Computed values

ZrO2 (Pca21) (+3.6% shear strain between [001] and [010]) was studied in DFT (PBEsol), where its static dielectric constant equals 26.5. As measured, unstrained ZrO2 (phase not stated) has a static permittivity of 25.
Within DFT (PBEsol), ordered Mg0.75Hg0.25S (P-43m) is found to have a static dielectric constant of 8.9.
Within r2SCAN+D3(BJ)-ATM, TiK2Cl2I4 (C2/m) (remark: doubtful) is found to have a static dielectric constant of 12.1.
Within DFT (PBEsol), half-Heusler PbPtZr is found to have a static dielectric constant of 23.5.
Ca4SeSF4 (C2/m) was studied in DFT (r2SCAN), where its static dielectric constant equals 9.0.
Within DFT (r2SCAN), CaHOF (R3m) (+1.6% biaxial strain in the (0001) plane) is found to have a static dielectric constant of 5.4.
Within DFT (r2SCAN), Mg2Si2PSbAs2 (C2) ((001) plane strained biaxially by +3%, remaining dimensions unchanged) (remark: doubtful) is found to have a static dielectric constant of 12.0.
Mg6SnS8 (Fm-3m) was studied in DFT (r2SCAN), where its static dielectric constant equals 13.5.
IrCaLiH6 (F-43m) was studied in DFT (LDA), where its static dielectric constant equals 11.1.
Within r2SCAN+D4, ordered AlP0.4As0.6 (I-4m2) is found to have a static dielectric constant of 9.9.
CdZn2BeTe4 (P-42m) was studied in DFT (PBEsol), where its static dielectric constant equals 11.0.
Within DFT (PBEsol), BaSeI (Immm) (in the BaTeI lattice) is found to have a static dielectric constant of 8.3.
Na3TeF (Pm-3m) (+1.2% uniaxial strain along [111]) was studied in DFT (r2SCAN), where its static dielectric constant equals 9.5.
Within DFT (PBEsol), K2Cs2OBr2 (I4/mmm) is found to have a static dielectric constant of 7.8.
ilmenite-type NbLiO3 ((0001) plane strained biaxially by +1%, remaining dimensions unchanged) was studied in DFT (r2SCAN), where its static dielectric constant equals 23.8. As measured, unstrained NbLiO3 (R3c) has a static permittivity of 28 (single crystal, along polar axis).
Sr3SSe2 (P-3m1) was studied in DFT (PBEsol), where its static dielectric constant equals 11.5.
Within DFT (PBEsol), Na2Cs2OIBr (I4mm) is found to have a static dielectric constant of 8.2.
Within r2SCAN+D3(BJ), Cs2GeCl5I (I4mm) (+1.5% biaxial strain in the (110) plane) is found to have a static dielectric constant of 6.2.
Within DFT (r2SCAN), AgScBaSe3 (Cmcm) is found to have a static dielectric constant of 25.1.
Within DFT (PBEsol), SnThLi2Se4 (P2/m) (-1% (001) biaxial strain) (remark: doubtful) is found to have a static dielectric constant of 32.2.
Within r2SCAN+D4, In2MgSeS3 (P1) is found to have a static dielectric constant of 8.2.
Within DFT (r2SCAN), BeInAlSe2S2 (C2) is found to have a static dielectric constant of 8.7.
CuNbO3 (C2/m) (+3% biaxial strain in the (100) plane) was studied in r2SCAN+D3(BJ)-ATM (remark: doubtful), where its static dielectric constant equals 17.8.
Li2CdSiSe4 (I-42m) was studied in DFT (PBEsol), where its static dielectric constant equals 8.7.